CoO₄V in C2/m, tin atom occupying a vanadium lattice site, 1/6 substitution by PBEsol → total spin magnetic moment of the cell 1 μ_B, maximum local spin moment 0.542 μ_B
Co₂Ge₂Lu(1 0 0) surface in I4/mmm, 3.9 Å thin film by HISS → calculated electronic band gap 0.00 eV
Ca2OsInO6 in P21/c by TASK (remark: not the ground state) → maximum local spin moment 2.302 μ_B
Br₅Cs₂FRe(1 0 0) surface in I4mm, 14.9 Å thin film by optPBE-vdW (remark: not the ground state) → net magnetic moment μ 0.33 μB/atom
stannite CdCu₂GeTe₄, magnesium atom occupying a copper lattice site, 1/8 substitution by PBEsol → calculated widest band gap in the vicinity of the Fermi level 0.357 eV, calculated highest occupied to lowest unoccupied eigenvalue gap 0.000 eV
RuTa, thin (010)-oriented layer, ~10 Å thick, outermost Ru replaced by Co by HSE06 → calculated electronic band gap 0.00 eV
BeCd₂MgTe₄(0 1 0) surface in Cm, 11.0 Å thin film by r2SCAN+rVV10 → surface energy γ 0.37 J/m^2
ordered Hg₀.₅Zn₀.₅S in Pmc2₁ by DSH → calculated widest band gap in the vicinity of the Fermi level 2.021 eV, calculated highest occupied to lowest unoccupied eigenvalue gap 2.021 eV